DFT results

formula, system, theory, remark, result
N(CH3)3 loss from AlH(N(CH3)3)* to give AlH* + N(CH3)3* on iridium (111), -, RPBE//rev-vdW-DF2, this method puts whole depositions too far uphill; a bond is so stretched that an adsorbate may be little more than its pieces, Δ_rE for separately adsorbed species 0.94 eV
clean (0001) facet of Co, "reaction Ru(tmm)(CO)3 → Ru(tmm)(CO)2* + CO* (Ru(tmm)(CO)3 = tricarbonyl(trimethylenemethane)ruthenium) at a full inhibitor layer of acetylacetone (enol) (bound by Hacac → C5H7O2* + ½ H2; 2.7 per nm²), cell footprint 1.47 nm²", r2SCAN+rVV10, "not checked against measurements; the inhibitors move aside, over an unknown barrier", reaction energy from the separated reactants to the adsorbed products -0.18 eV
the reaction CH3CH2C* → CH3CHC* + H* on Mo(110), -, r2SCAN+rVV10//rev-vdW-DF2, not checked against measurements, Δ_rE for separately adsorbed species -0.22 eV
amorphous SiC:H with a hydrogen content of 42 at.% (simulation cell Si40C44H60), "reaction Si-H + HF → Si-F + H2 of one molecule with one Si-H bond, one representative 1.48 Å bond, attacked Si coordinated by 1 H and 3 C, leaving H by 1 Si", PBE0-D3(BJ) on r2SCAN+rVV10 geometries, the same calculation in r2SCAN+rVV10 missed its lab check on reaction energies; the glass is a bond-switching model, "final-state energy relative to the free reactant molecule and pristine glass (by-product in the gas phase, negative if exoergic) -1.06 eV"